Calculated properties

Pb3Se2Te [P-3m1], (11-20) surface, 8.8 Å film by HSE12s → calculated band gap 1.6 eV
Fe2Ni3Cu [P4/mmm], (110) surface, 5.3 Å film by N12 → work function φ 4.4 eV
ZrNi4Ag [F-43m] by PBEsol+DMFT → maximum PM-phase persistent d-shell moment 0.106 Bohr magnetons, largest instantaneous d-shell moment m$_{inst}$ 1.013 Bohr magnetons
Sc$_2$Ag [C2/m] by r2SCAN → volume per atom 22 Å³/atom
RhPtNiGa [F$\bar{4}$3m] by PBEsol → DOS within ~0.4 eV of E$_F$ 1.144 states/eV per atom, spin polarization around the Fermi energy -40.98 %, largest local magnetic moment (spin contribution) 0.578 Bohr magnetons
MgPd$_5$Ag$_4$(101) surface [P4/mmm], film thickness 9.3 Å by r²SCAN+rVV10 → work function φ 4.5 eV
NdP$_5$ [P2$_1$/m] by r2SCAN (remark: doubtful: the result may owe much to the strain of another method's geometry) → DOS within ~0.4 eV of E$_F$ 0.283 states/eV per atom
Fe$_6$Pt$_3$PdNi$_2$ [P4/mmm], Cr$_{Fe}$ (site 1 of 3), doped with 4.17% chromium by PBEsol (remark: doubtful) → DOS within ~0.4 eV of E$_F$ 0.840 states/eV per atom, spin polarization around the Fermi energy -43.23 %, cell spin magnetic moment 71.42 Bohr magnetons, largest local magnetic moment (spin contribution) 2.897 Bohr magnetons
Pt$_4$Pd$_4$Zn(110) surface [I4/mmm], film thickness 5.8 Å by r2SCAN → E$_{surf}$ 1.8 J/m2
GdPtP(11$\bar{2}$0) surface [P$\bar{6}$m2], film thickness 4.1 Å by r2SCAN → work function φ 3.8 eV
In$_2$GaTe$_3$(110) surface [I4/mmm], film thickness 6.1 Å by PBEsol → work function φ 4.4 eV
TiTa$_4$ [R$\bar{3}$m], Nb$_{Ti}$, substituted fraction x = 1/7 by r2SCAN → DOS within ~0.4 eV of E$_F$ 1.399 states/eV per atom